DFT results

P2Ir2O7 (Fd-3m, No. 227) | PBEsol | reflectance (589 nm) 29.51 % | RI at 589 nm 2.352 | Im(ñ) at 589 nm 1.453 | RI at 193 nm 1.948 | Im(ñ) at 193 nm 2.162
W2Ru7Co (P3m1, No. 156) | PBEsol | atomic volume 13.5 Å^3/atom
NaLiCa2Cl6 (R3, No. 146) | HSE06 | a 6.845 Å | cell parameter along the c axis 18.63 Å | mass density 2.127 g/cm3 | average nearest-neighbor distance 2.666 Å
Ru2Al3 (I4/mmm, No. 139) | r2SCAN | formation energy per atom -0.77 eV per atom
Ti12FeCo3 (C2/m, No. 12), -3% (001) biaxial strain, out-of-plane dimension fixed | r2SCAN | calculated band gap 0.00 eV
Bi5As4Te (Immm, No. 71) | PBEsol | calculated band gap 0.00 eV
Co2NiCu (P2_1/m, No. 11), +3% uniaxial strain parallel to [100] | PET-OMat-S (machine-learned potential) | atomic volume 11.2 Å^3/atom
foordite tin niobate | r2SCAN (remark: doubtful: two programs disagree under PBEsol) | average nearest-neighbor distance 1.911 Å
In3Al2P2N2As (Pm) | r2SCAN | a 6.582 Å | unit-cell edge length b 3.815 Å | cell parameter along the c axis 15.66 Å | mass density 4.801 g/cm3 | average nearest-neighbor distance 2.193 Å | conventional unit-cell parameter β 97.58 degrees
In5MnPt6 (Immm, No. 71) | r2SCAN | magnetization M 0.38 μ_B/atom
Cr2PtB2 (Immm, No. 71) | HSE06 (remark: not the ground state; doubtful: it includes the strain energy of another functional's geometry) | formation energy per atom 0.19 eV per atom
Ta4ReTe10 (Cm, No. 8) | r2SCAN+rVV10 | a 20.24 Å | unit-cell edge length b 3.654 Å | cell parameter along the c axis 10.95 Å | mass density 9.023 g/cm3 | average nearest-neighbor distance 2.751 Å | conventional unit-cell parameter β 96.59 degrees
Sr2AgHgBi2 (P3m1), -1.5% biaxial strain in the (0001) plane | MS1 | near-Fermi-level density of states (DOS, window half-width ≈ 0.4 eV) 0.244 states/eV per atom
Fe7Si2O12 (C2/c, No. 15) | LDA | atomic volume 9.6 Å^3/atom
Sr3Ca3Pb10 (C2, No. 5) | PET-OMat-S (machine-learned potential) | atomic volume 32.8 Å^3/atom
Sc2S3 (scandium sesquisulfide) (Fddd, No. 70), (001) biaxial strain, ε = +2.4% | DD-PBE0 | calculated band gap 1.98 eV; vs observed: unstrained Sc2S3 (Fddd): band gap = 2.8 eV